rev-vdW-DF2//r2SCAN+rVV10 predicts that amorphous Si3N4 with 4.3 NH2 and 4.3 NH per nm², with adsorbed CO2 (non-dissociative adsorption, θ = 0.86 nm⁻²) (remark: not checked against measurements; one small patch, and a learned potential made the glass; the surface is metastable, as it has a lower form; at best metastable, as a reacted form is lower in r2SCAN+rVV10) has an E_ad (negative values indicate attraction to the surface) of -0.38 eV.